Computed values

| Crystal | System | Method | Remark | Result |
|---|---|---|---|---|
| InGaZnO₄ in a low-density amorphous state at 5.53 g/cm³ | O atom (neighbours Ga at 1.80 Å (which has 3 O), Ga at 1.96 Å (4 O), Zn at 2.13 Å (5 O); 2.98 Å from the defect) at an O vacancy holding one H (charge -1; as H on metal; the missing O was bonded to 2 In, 1 Ga and 1 Zn; nearest metals Zn at 1.9 Å, Ga at 2.0 Å, In at 2.6 Å, In at 2.8 Å and Ga at 3.2 Å) | HSE06 on r2SCAN geometries | such values missed their lab check; a learned potential made the glass; metals trap two of the electrons, and in HSE06 such forms are almost never as stable as charge +1 | oxygen-17 quadrupolar coupling C_Q 4.76 MHz; EFG asymmetry parameter η 0.83 |
| amorphous In-Zn oxide (In:Zn = 1:3) | O atom (bonded to 3 In and 1 Zn; 3.63 Å from the defect) at an O vacancy holding one H (charge +1; as H on metal; the missing O was bonded to 1 In and 3 Zn; nearest metals Zn at 2.0 Å, Zn at 2.0 Å, In at 2.4 Å, Zn at 2.4 Å and Zn at 3.2 Å) | LAK on r2SCAN geometries | such values missed their lab check; a learned potential made the glass | oxygen-17 quadrupolar coupling C_Q 3.01 MHz |
| amorphous 5:1:3 indium-gallium-zinc oxide | O atom (bonded to 3 In and 1 Zn; 3.33 Å from the defect) at an O vacancy (charge +2; the missing O was bonded to 2 In and 1 Zn; nearest metals Zn at 2.2 Å, In at 2.3 Å, In at 2.7 Å, Zn at 3.2 Å and In at 3.3 Å) | HSE06 on r2SCAN geometries | such values missed their lab check; a learned potential made the glass | oxygen-17 quadrupolar coupling C_Q 3.51 MHz |
| amorphous In-Ga oxide (In:Ga = 1:1) | O atom (bonded to 3 In and 1 Ga; 2.59 Å from the defect) at an O vacancy holding two H (charge +2; as one H on metal and a hydroxyl; the missing O was bonded to 2 In and 1 Ga; nearest metals Ga at 1.9 Å, In at 2.3 Å, In at 2.3 Å, Ga at 3.6 Å and In at 3.7 Å) | HSE06 on r2SCAN geometries | such values missed their lab check; a learned potential made the glass | oxygen-17 quadrupolar coupling C_Q -2.18 MHz |
| amorphous 4:2:3 indium-gallium-zinc oxide | O atom (bonded to 2 In and 2 Zn at 1.97 to 2.15 Å), defect-free, melt-quenched sample 6 | r2SCAN with semicore states | such values missed their lab check; a learned potential made the glass | oxygen-17 quadrupolar coupling C_Q 1.70 MHz |
| amorphous gallium-zinc oxide (2:1 Ga:Zn) | O atom (bonded to 2 Ga and 1 Zn; 2.42 Å from the defect) at interstitial H (charge -1; as H on metal; nearest metals Ga at 1.6 Å, Ga at 1.9 Å, Ga at 2.6 Å, Zn at 2.7 Å and Zn at 3.2 Å) | DFT-r2SCAN | such values missed their lab check; a learned potential made the glass; usually not the lowest form at this charge; the sign means little, as η is near 1 | oxygen-17 quadrupolar coupling C_Q 3.72 MHz; EFG asymmetry parameter η 0.95 |
| amorphous 3:1:2 indium-gallium-zinc oxide | O atom (bonded to 2 In and 1 Zn; to 2 In and 2 Zn without the defect; 3.55 Å from the defect) at an O vacancy (charge +2; the missing O was bonded to 1 In and 2 Zn; nearest metals Zn at 2.2 Å, In at 2.6 Å, Zn at 2.9 Å, Zn at 3.2 Å and In at 3.2 Å) | HSE06 on r2SCAN geometries | such values missed their lab check; a learned potential made the glass; the sign means little, as η is near 1 | oxygen-17 quadrupolar coupling C_Q -2.89 MHz |
| amorphous 1:3:6 indium-gallium-zinc oxide | O atom (bonded to 3 Ga and 1 Zn at 1.91 to 2.34 Å), defect-free, melt-quenched sample 1 | LAK on r2SCAN geometries | such values missed their lab check; a learned potential made the glass | oxygen-17 quadrupolar coupling C_Q -2.37 MHz |
| amorphous In-Ga-Zn oxide (In:Ga:Zn = 2:2:1) | O atom (bonded to 1 In and 2 Ga at 1.83 to 2.06 Å), defect-free, quenched sample 2 | HSE06 on r2SCAN geometries | such values missed their lab check; a learned potential made the glass | oxygen-17 quadrupolar coupling C_Q 5.11 MHz |